| Formula | Symmetry | System | Functional | Remark | Migration barrier [eV] |
|---|---|---|---|---|---|
| hexagonal ruthenium metal | P6$_{3}$/mmc | impurity-diffusion jump of one copper atom into a neighboring ruthenium vacancy, hop length 2.64 Å, hop vector (0.33, 0.67, 0.5) in units of the lattice vectors a, b, c | RPBE | not checked against measurements | 1.16 |